[DFT (LDA)] CoGe4Ni3 (space group #6), -1% [001] uniaxial strain: density of states within about 0.2 eV of the Fermi level = 0.335 states/eV per atom